DFT results

With r2SCAN meta-GGA, we obtain for PuInK2F8 (space group I-4m2, #119) a formation energy per atom of -3.32 eV per atom.

With r2SCAN meta-GGA, we obtain for HfPd6Bi (space group P4/mmm) a density of states at the Fermi level with spin-orbit coupling of 0.38 per eV per atom.

Calculations on C14H12MnN6O6 (space group P2_1/c, #14) with r2SCAN+rVV10 yield a magnetic moment at the Mn site of 4.22 μ_B.

Calculations on Nb3In2F9 (space group C2/m, #12) with r2SCAN shifted to the HSE06 gap yield a static refractive index n(0) of 2.27, an optical permittivity ε_opt of 5.15, a real part of the complex refractive index at 589 nm of 5.20, a long-wavelength refractive-index anisotropy of 0.089, a Δn at 589 nm of 0.990 and an E_onset (direct absorption, α = 1/μm) of 2.06 eV.

With r2SCAN+rVV10, we obtain for TlCsHI3 (space group Cmcm, #63) a VBM-referenced center of mass of the occupied H 1s partial DOS of -5.37 eV, an iodine 5p occupation number per atom of 5.4 and a VBM-referenced center of mass of the occupied I 5p partial DOS of -1.62 eV.

Calculations on NaTlCeCl6 (space group P-31c) with HSE06 hybrid DFT yield a calculated bandgap of 2.06 eV.

Calculations on Al6PtLa2Ge4 (space group R-3m, #166) with r2SCAN meta-GGA yield a calculated Eg (with SOC) of 0.00 eV.

With r2SCAN meta-GGA, we obtain for Al3OsU2 (space group P6_3/mmc, #194) an absorption cross section per particle volume (C_abs/V) for a small sphere immersed in water, 400 to 700 nm of 11 μm²/μm³ and an absorption cross section per particle volume (C_abs/V) for a small sphere immersed in water, 700 to 1350 nm of 3.2 μm²/μm³.

With r2SCAN meta-GGA, we obtain for Cs3SrHg2F9 (space group P-3m1) a calculated min. direct gap of 2.74 eV and a calculated Eg (with SOC) of 2.63 eV.

Calculations on W5Ge3 (space group I4/mcm, #140) with r2SCAN meta-GGA (remark: metallic, and in good metals electrons carry most of the heat) yield a Pugh ratio (K/G) of 2.64, a longitudinal acoustic velocity of 4.96 km s⁻¹, a S-wave velocity VS of 2.49 km s⁻¹, an average sound velocity of 2.79 km s⁻¹, a ΘD of 336 K and a minimum phonon thermal conductivity of 0.91 W/mK.

Calculations on Na2CeAg2S4 (space group C2/m) with r2SCAN meta-GGA yield a Na-site Vzz of 0.87 ×10²¹ V/m², an asymmetry parameter η of the Na EFG tensor of 0.11, a magnitude of the Na quadrupole coupling constant of 2.19 MHz, a highest zero-field quadrupole resonance frequency of the Na nuclei of 1.10 MHz, an Ag-site Vzz of -2.60 ×10²¹ V/m² and an asymmetry parameter η of the Ag EFG tensor of 0.58.

With r2SCAN meta-GGA, we obtain for Zn3MgCa3 (space group C2/m, #12) a Bader partial charge averaged over Ca sites of 1.31 e, a Bader partial charge averaged over Mg sites of 1.07 e and a Bader partial charge averaged over Zn sites of -1.67 e.